Calculated properties

Calculations on Ni2CrSe4 (C2/m) with r2SCAN yield an average volume per atom of 18.0 Å^3/atom.
With r2SCAN, we obtain for LuMoO4 (P-1) (window: 120 400) a Raman scattering efficiency of the strongest peak in the 120–400 cm⁻¹ range of 452.1 10⁻⁹ per cm and steradian, a Raman efficiency summed over all non-longitudinal modes between 120 and 400 cm⁻¹ of 2341.4 10⁻⁹ per cm and steradian, a fraction of the full spectrum's integrated Raman intensity due to the strongest line from 120 to 400 cm⁻¹ of 10 % and a highest zone-centre vibrational wavenumber excluding the longitudinal-optical (LO) shift of 834 1/cm.
With r2SCAN+rVV10, we obtain for PbBi2O5 (Pnma) a net magnetization of 0.00 μ_B/atom.
With r2SCAN, we obtain for U2PtC2 (I4/mmm) an average volume per atom of 15.9 Å^3/atom.
Calculations on TlEr3Te2 (Immm) with r2SCAN+rVV10 (remark: 4f levels left out) yield a theoretical Eg of 0.00 eV.
Calculations on BaAu3Zn2 (Cmcm) with r2SCAN yield a shear modulus of 22 GPa and an E-modulus of 60 GPa.
With phonons at Γ and the response to a field (r2SCAN), we obtain for Sc3GaO6 (R-3) a static permittivity entered in the AMSET transport calculation of 13.9 and an effective polar optical phonon energy of 85 meV.
Calculations on Ba2BiInS5 (Cmc2_1) with r2SCAN+rVV10 yield a ρ_calc of 5.15 g/cm³, a decomposition energy (negative if stable) of -21 meV per atom and a cohesive energy of the solid of 4.30 eV/atom. Experiment gives it a density of 5.118 g/cm³ (single crystal, 293 K, X-ray density, single-crystal X-ray diffraction).
With Boltzmann equation in r2SCAN, with Bi's mass set to 121.8, we obtain for Bi2Mg4O9 (P-3c1) (temperature: 300, grain: 20, mass of: Bi, mass: 121.8) a direction-averaged κL (20 nm grains, 300 K, r²SCAN phonon BTE, one element's mass changed) of 2.77 W/m-K.
Calculations on beta-Ga2Se3 (Cc) with r2SCAN+rVV10 yield a largest eigenvalue of κ_lat (r2SCAN, phonon BTE, T = 300 K) of 6.34 W/m-K.
Calculations on Ca3SbBO3 (P6_3/mmc) with r2SCAN yield a r2SCAN electronic dielectric constant of 4.99.
With r2SCAN+rVV10, we obtain for NaSr2NdTi4O12 (P-42m) (remark: 4f moments left out) a net magnetization of 0.00 μ_B/atom.
Calculations on AgZn3InS5 (P1) with r2SCAN yield a lattice thermal conductivity along the a axis at 300 K from the Boltzmann transport equation with r2SCAN of 4.31 W/m-K, a component of the lattice thermal conductivity tensor along b at 300 K (DFT-r2SCAN, BTE) of 3.73 W/m-K, a phonon thermal conductivity along the c axis at 300 K from r2SCAN Boltzmann transport calculations of 3.63 W/m-K, a r2SCAN BTE mean free path Λ50 at 50% thermal conductivity accumulation at 300 K of 188.5 nm, an isotopically pure average lattice thermal conductivity at 300 K (r2SCAN, BTE) of 3.91 W/m-K and a Γ_4ph/Γ_total of heat-carrying phonons at 300 K (r2SCAN, BTE) of 21.0 %.
Calculations on K2SiN2 (Ibam) (temperature: 300) with Boltzmann equation in the hybrid HSE06 yield a mean phonon thermal conductivity at 300 K from Boltzmann transport with the HSE06 hybrid functional of 7.17 W/m-K, a lattice thermal conductivity along the least conductive direction at 300 K (BTE, HSE06) of 1.15 W/m-K, an anisotropy factor κ_lat(max)/κ_lat(min) at T = 300 K from the BTE with the HSE06 hybrid functional of 16.74, an average fractional linewidth Γ/ω at T = 300 K from the HSE06 phonon BTE of 3.51 % and an off-diagonal share of the lattice thermal conductivity at 300 K in an HSE06 BTE calculation of 4.47 %.
Calculations on As2O5 (P212121) with r2SCAN+rVV10 yield a bulk modulus B of 98 GPa. In experiments on As2O5 (P212121), the bulk modulus is 78.1 GPa.
Calculations on delafossite copper scandium oxide (R-3m) with HSE06 yield a net magnetization of 0.00 μ_B/atom.